tetragonal OPU [P4/nmm]; BEEF-vdW; volume per atom 15.2 Å3/atom
orthorhombic Fe-Pt-Al compound Fe3Pt4Al [Pmmm]; DFT (PBEsol); volume per atom 13.6 Å3/atom